crystal & system & functional & remark & result \\
\hline
bare W(110) & tetrakis(tert-butoxo)hafnium adsorbed on a full inhibitor layer of trimethoxy(propyl)silane (bound by Si(nPr)(OMe)3 → SiC5H13O2* + CH2O* + ½ H2; 2.0 per nm²), less one molecule per cell,, 1.48 nm² cell & transition-state theory on optB88-vdW//r²SCAN+rVV10 & not checked against measurements; the reference layer relaxed to a lower form; with estimated vibrations & activation energy of non-dissociative desorption at 250 °C (Arrhenius) 1.49 eV; 150 °C rate constant for desorption as the intact molecule, as log10(k/s⁻¹) 3.0; 250 °C rate constant for desorption as the intact molecule, as log10(k/s⁻¹) 6.4; 350 °C rate constant for desorption as the intact molecule, as log10(k/s⁻¹) 8.7 \\
clean (0001) surface of ruthenium & trimethylaluminium adsorbed on a full inhibitor layer of (dimethylamino)trimethylsilane (bound by SiMe3(NMe2) → SiC5H14N* + ½ H2; 1.9 per nm²), 1.57 nm² cell & transition-state theory on rev-vdW-DF2//r²SCAN+rVV10 & not checked against measurements; the inhibitors move aside, over an unknown barrier; with estimated vibrations & activation energy of non-dissociative desorption at 250 °C (Arrhenius) 0.64 eV; 150 °C rate constant for desorption as the intact molecule, as log10(k/s⁻¹) 10.9; 250 °C rate constant for desorption as the intact molecule, as log10(k/s⁻¹) 12.3 \\
H/O/TiN(111) with a full O layer on the next-layer N sites and an H:O ratio of 1:3, H sitting on O & MoCl5 adsorbed, 0.93 nm² cell & transition-state theory on r²SCAN+rVV10 & not checked against measurements; includes a rearrangement of the surface & activation energy of non-dissociative desorption at 250 °C (Arrhenius) 2.29 eV; log10(ν$_{des}$ / s⁻¹) for desorption of the intact molecule at 250 °C 17.8; 150 °C rate constant for desorption as the intact molecule, as log10(k/s⁻¹) -9.5; 250 °C rate constant for desorption as the intact molecule, as log10(k/s⁻¹) -4.2; 350 °C rate constant for desorption as the intact molecule, as log10(k/s⁻¹) -0.7; 450 °C rate constant for desorption as the intact molecule, as log10(k/s⁻¹) 1.8 \\
amorphous SiO$_2$ with 4.1×10¹⁴ OH/cm² & (cyclopentadienyl)tris(dimethylamido)hafnium adsorbed on a full inhibitor layer of (dimethylamino)trimethylsilane (bound by SiMe3(NMe2) + H* → SiC3H9* + C2H7N; 2.8 per nm²), less one molecule per cell,, 1.45 nm² cell & transition-state theory on ωB97M-V//r²SCAN+rVV10 & not checked against measurements; one patch of a glass that a learned potential made; the slab has a lower form; with estimated vibrations & activation energy of non-dissociative desorption at 250 °C (Arrhenius) 0.74 eV; 150 °C rate constant for desorption as the intact molecule, as log10(k/s⁻¹) 10.3; 250 °C rate constant for desorption as the intact molecule, as log10(k/s⁻¹) 12.0 \\
clean (110) surface of molybdenum & bis(cyclopentadienyl)dihydridomolybdenum adsorbed on a full inhibitor layer of (dimethylamino)trimethylsilane (bound by SiMe3(NMe2) → SiC5H14N* + ½ H2; 2.0 per nm²), 1.54 nm² cell & transition-state theory on optB88-vdW//r²SCAN+rVV10 & not checked against measurements; it binds more strongly between the inhibitors; rates may be too high at low temperature; with estimated vibrations & activation energy of non-dissociative desorption at 250 °C (Arrhenius) 0.66 eV; 150 °C rate constant for desorption as the intact molecule, as log10(k/s⁻¹) 9.2; 250 °C rate constant for desorption as the intact molecule, as log10(k/s⁻¹) 10.7; 350 °C rate constant for desorption as the intact molecule, as log10(k/s⁻¹) 11.7 \\
amorphous Si$_3$N$_4$ with 4.3×10¹⁴ cm⁻² NH$_2$ and 4.3×10¹⁴ cm⁻² NH & HfCl4 adsorbed on a full inhibitor layer of hexafluoroacetylacetone (enol) (bound by Hhfac + NH2* → C5HO2F6* + NH3; 1.7 per nm²), less one molecule per cell,, 1.16 nm² cell & transition-state theory on r²SCAN+rVV10 & not checked against measurements; one patch of a glass that a learned potential made; the slab has a lower form; with estimated vibrations & activation energy of non-dissociative desorption at 250 °C (Arrhenius) 1.81 eV; log10(ν$_{des}$ / s⁻¹) for desorption of the intact molecule at 250 °C 17.5; 150 °C rate constant for desorption as the intact molecule, as log10(k/s⁻¹) -4.1; 250 °C rate constant for desorption as the intact molecule, as log10(k/s⁻¹) 0.0; 350 °C rate constant for desorption as the intact molecule, as log10(k/s⁻¹) 2.8 \\
clean (111) surface of copper & RuO4 adsorbed on a full inhibitor layer of benzenethiol (bound by PhSH → C6H5S* + ½ H2; 5.4 per nm²), 1.48 nm² cell & transition-state theory on rev-vdW-DF2//r²SCAN+rVV10 & not checked against measurements; the adsorbed precursor is ionized, so this holds only at about one per cell; with estimated vibrations & activation energy of non-dissociative desorption at 250 °C (Arrhenius) 0.69 eV; 150 °C rate constant for desorption as the intact molecule, as log10(k/s⁻¹) 7.1; 250 °C rate constant for desorption as the intact molecule, as log10(k/s⁻¹) 8.7; 350 °C rate constant for desorption as the intact molecule, as log10(k/s⁻¹) 9.8 \\
amorphous HfO2 with 6.7 OH per nm² & tetrakis(dimethylamido)hafnium adsorbed on a full inhibitor layer of hexamethyldisilazane (bound by SiMe3(NHSiMe3) + H* → SiC3H9* + SiC3H11N; 2.5 per nm²), less one molecule per cell,, 1.19 nm² cell & transition-state theory on rev-vdW-DF2//r²SCAN+rVV10 & not checked against measurements; one patch of a glass that a learned potential made; with estimated vibrations & activation energy of non-dissociative desorption at 250 °C (Arrhenius) 0.79 eV; 150 °C rate constant for desorption as the intact molecule, as log10(k/s⁻¹) 9.6; 250 °C rate constant for desorption as the intact molecule, as log10(k/s⁻¹) 11.4; 350 °C rate constant for desorption as the intact molecule, as log10(k/s⁻¹) 12.7 \\
amorphous Al$_2$O$_3$ with 7.2×10¹⁴ OH/cm² & bis(ethylbenzene)molybdenum adsorbed on a full inhibitor layer of ethanol (bound by EtOH + OH* → C2H5O* + H2O; 5.4 per nm²), 1.11 nm² cell & transition-state theory on HSE06-D3(BJ)//r²SCAN+rVV10 & not checked against measurements; crowded by its periodic images; one patch of a glass that a learned potential made; the slab has a lower form; with estimated vibrations & activation energy of non-dissociative desorption at 250 °C (Arrhenius) 0.67 eV; 150 °C rate constant for desorption as the intact molecule, as log10(k/s⁻¹) 10.5; 250 °C rate constant for desorption as the intact molecule, as log10(k/s⁻¹) 12.0; 350 °C rate constant for desorption as the intact molecule, as log10(k/s⁻¹) 13.0 \\
amorphous Ta$_2$O$_5$ with 4.7×10¹⁴ OH/cm² & MoOCl4 adsorbed, 1.27 nm² cell & transition-state theory on HSE06-D3(BJ)//r²SCAN+rVV10 & not checked against measurements; includes a surface proton's move; one patch of a glass that a learned potential made; the slab has a lower form & activation energy of non-dissociative desorption at 250 °C (Arrhenius) 1.72 eV; 150 °C rate constant for desorption as the intact molecule, as log10(k/s⁻¹) -3.2; 250 °C rate constant for desorption as the intact molecule, as log10(k/s⁻¹) 0.8; 350 °C rate constant for desorption as the intact molecule, as log10(k/s⁻¹) 3.4; 450 °C rate constant for desorption as the intact molecule, as log10(k/s⁻¹) 5.3 \\